1. Fe2Ni3Cu intermetallic in P4/mmm, #123: SevenNet-0 (machine-learned potential) minimum optical phonon frequency ω_min at the Γ point (imaginary modes negative) 70.00 cm-1
2. Na2H11PO8 in Pmn21, #31, +3% uniaxial strain along [100]: r2SCAN+D3(BJ) minimum optical phonon frequency ω_min at the Γ point (imaginary modes negative) 56.13 cm-1
3. Zn4GeSb3 in Pm-3m, #221: PET-OMAD-S (machine-learned potential) minimum optical phonon frequency ω_min at the Γ point (imaginary modes negative) -41.10 cm-1
4. TaAg6Sb in P4/mmm: DFT-HSE06 (remark: doubtful: it relaxed to a cell whose proportions differ from the given one's by over 8%) minimum optical phonon frequency ω_min at the Γ point (imaginary modes negative) 49.46 cm-1
5. germanium in C2/m, #12: DFT-r2SCAN minimum optical phonon frequency ω_min at the Γ point (imaginary modes negative) 58.05 cm-1
6. C5H5BrNO4Re in P-1, #2, at 3 GPa: HSE06+D3(BJ) minimum optical phonon frequency ω_min at the Γ point (imaginary modes negative) 30.08 cm-1
7. gray arsenic in R-3m, #166, +2% uniaxial strain along [1-100], other dimensions held: rVV10 minimum optical phonon frequency ω_min at the Γ point (imaginary modes negative) 169.2 cm-1
8. calcium metaniobate in P4/mmm, #123: SevenNet-l3i5 (machine-learned potential) minimum optical phonon frequency ω_min at the Γ point (imaginary modes negative) -167.9 cm-1
9. Ag2CdBr2I2 in P1, #1: DFT-PBEsol minimum optical phonon frequency ω_min at the Γ point (imaginary modes negative) 28.03 cm-1, average high-frequency dielectric constant 4.694, n∞ (orientational average) 2.167
10. Nb8Ni3Pd intermetallic in C2/m, #12: MACE-MPA-0 (machine-learned potential) minimum optical phonon frequency ω_min at the Γ point (imaginary modes negative) 75.79 cm-1
11. TiRh2Al5 intermetallic in P2/m, #10: DFT-HSE06 minimum optical phonon frequency ω_min at the Γ point (imaginary modes negative) 54.73 cm-1
12. KNaLiAg3P2 in R3m: PET-MAD-S 1.6+D3(BJ) (machine-learned potential) minimum optical phonon frequency ω_min at the Γ point (imaginary modes negative) 35.22 cm-1
13. zirconium tin molybdenum oxide (ZrSnMoO6) in Cm, #8: PET-OMat-S (machine-learned potential) (remark: doubtful: it relaxed to a cell whose proportions differ from the given one's by over 8%) minimum optical phonon frequency ω_min at the Γ point (imaginary modes negative) 103.1 cm-1
14. zirconium copper arsenide (Zr2CuAs2) in P63/mmc, #194: DFT-PBEsol minimum optical phonon frequency ω_min at the Γ point (imaginary modes negative) 76.98 cm-1
15. Y4PdCu2Zn in R-3m: DFT-PBEsol minimum optical phonon frequency ω_min at the Γ point (imaginary modes negative) 61.59 cm-1
16. RhCu11 intermetallic in C2/m, #12: PET-OMat-S (machine-learned potential) minimum optical phonon frequency ω_min at the Γ point (imaginary modes negative) 107.8 cm-1
17. MnFe3Al4 intermetallic in P4/mmm, #123: DFT-PBEsol minimum optical phonon frequency ω_min at the Γ point (imaginary modes negative) 135.0 cm-1
18. Ba2Cu3Se2Te2 in I4/mmm, #139: PET-OMAD-S (machine-learned potential) minimum optical phonon frequency ω_min at the Γ point (imaginary modes negative) -102.7 cm-1
19. Nb2Co7 intermetallic in C2/m, #12: MACE-MPA-0 (machine-learned potential) minimum optical phonon frequency ω_min at the Γ point (imaginary modes negative) 83.94 cm-1
20. zirconium carbide (Zr6C) in P-31m, #162: DFT-PBEsol minimum optical phonon frequency ω_min at the Γ point (imaginary modes negative) 103.5 cm-1
21. strontium tantalum bismuth oxide (SrTaBiO6) in P312, #149: DFT-PBEsol minimum optical phonon frequency ω_min at the Γ point (imaginary modes negative) 54.86 cm-1
22. Cd2SnS2Te in P3m1, #156: PET-MAD-S 1.6 (machine-learned potential) minimum optical phonon frequency ω_min at the Γ point (imaginary modes negative) 40.23 cm-1
23. In6BSb7 in R3, #146: SevenNet-0+D3(BJ) (machine-learned potential) minimum optical phonon frequency ω_min at the Γ point (imaginary modes negative) 37.15 cm-1
24. NbIrCu4 in F-43m: PET-OMat-S (machine-learned potential) minimum optical phonon frequency ω_min at the Γ point (imaginary modes negative) 101.2 cm-1